Formula; Space group; Case; Theory; Result
cubic NbCo₄Ni; F-43m, #216; Hf at the Nb position, 1 in 4; mBEEF; "electronic density of states near the Fermi level (within about 0.4 eV) 0.931 states/eV per atom; electron spin polarization in an energy window around EF -54.95 %; largest local spin magnetic moment μ_spin 1.626 μB"
Pd6AuIn8; R-3; -; HSE06 hybrid DFT; electronic density of states near the Fermi level (within about 0.4 eV) 0.303 states/eV per atom
monoclinic Ta₃ReS₆Se₂; Cm, #8; P at the Se position, 1 in 4; MS0; electronic density of states near the Fermi level (within about 0.4 eV) 0.322 states/eV per atom
tetragonal Sr₂CaPd₃Sb₄; P-4m2, #115; neutral Sb vacancy (site 2 of 3), 30-atom cell; r2SCAN+SOC; electronic density of states near the Fermi level (within about 0.4 eV) 0.403 states/eV per atom
rhombohedral Sc₄Ir₂PdZn; R-3m, #166; Ga at the Zn position, 1 in 4; r2SCAN meta-GGA; electronic density of states near the Fermi level (within about 0.4 eV) 0.508 states/eV per atom
tetragonal MgSc₃Au₂; P4/mmm, #123; -; r2SCAN meta-GGA; electronic density of states near the Fermi level (within about 0.4 eV) 0.795 states/eV per atom
orthorhombic ZrRhGe; Pnma, #62; -; OFR2; electronic density of states near the Fermi level (within about 0.4 eV) 0.633 states/eV per atom
Ti2V2W3; R-3m; neutral V-on-W antisite (8-fold site), 28-atom cell; r2SCAN meta-GGA; electronic density of states near the Fermi level (within about 0.4 eV) 1.313 states/eV per atom